Simulation summary

With transition-state theory on RPBE//r2SCAN+rVV10, we obtain for the etch step (*Si)(*SiF)2SiF + H2O(g) → (*Si)(*SiF)2Si(OH) + HF(g) (H2O replacing F) on Si(110), with one F on each top Si atom (1.25 nm² cell) (remark: r2SCAN+rVV10 missed its lab check on barriers) a log₁₀[r(1 Torr, 25 °C)/s⁻¹] for reaction from the gas phase (r per free site) of -22.6, a log₁₀[r(1 Torr, 250 °C)/s⁻¹] for reaction from the gas phase (r per free site) of -12.2 and a log₁₀[r(1 Torr, 600 °C)/s⁻¹] for reaction from the gas phase (r per free site) of -6.6.
With transition-state theory on HSE06-D3(BJ)//r2SCAN+rVV10, we obtain for the etch step (*Ge)(*GeH)2GeH + HCl(g) → (*GeH)2GeHCl + *GeH (HCl breaking the Ge-Ge back bond) on hydrogen-terminated germanium (110) with one Ge-H bond per top-layer atom (1.36 nm² surface cell) (remark: r2SCAN+rVV10 missed its lab check on barriers) a log₁₀[r(1 Torr, 25 °C)/s⁻¹] for reaction from the gas phase (r per free site) of -27.9, a log₁₀[r(1 Torr, 250 °C)/s⁻¹] for reaction from the gas phase (r per free site) of -14.5, a log₁₀[r(1 Torr, 600 °C)/s⁻¹] for reaction from the gas phase (r per free site) of -7.2, a log₁₀ of the surface reaction rate constant k (s⁻¹) from the adsorbed state at 25 °C of -21.7 and a log₁₀ of the surface reaction rate constant k (s⁻¹) from the adsorbed state at 250 °C of -7.3.
Calculations on the ligand transfer F* + B(CH3)3 → CH3* + BF(CH3)2, which hands CH3 to a top Si atom (originally bonded to 3 O and 1 F) on amorphous SiO₂ (4.1 F nm⁻²) (1.45 nm² surface cell) with transition-state theory on HSE06-D3(BJ)//r2SCAN+rVV10 (remark: r2SCAN+rVV10 missed its lab check on barriers; one patch of a glass that a learned potential made; the surface is metastable, as it has a lower form) yield a log10 of the rate of passing over the activation barrier in s⁻¹ per available site, gas reactant at 1 Torr, 150 °C of -19.6, a log10 of the rate of passing over the activation barrier in s⁻¹ per available site, gas reactant at 1 Torr, 250 °C of -15.9, a log10 of the rate of passing over the activation barrier in s⁻¹ per available site, gas reactant at 1 Torr, 350 °C of -13.3, a log10 k (k in s⁻¹) at 150 °C, starting from the adsorbed state of -12.8, a log10 k (k in s⁻¹) at 250 °C, starting from the adsorbed state of -8.2 and a log10 k (k in s⁻¹) at 350 °C, starting from the adsorbed state of -5.1.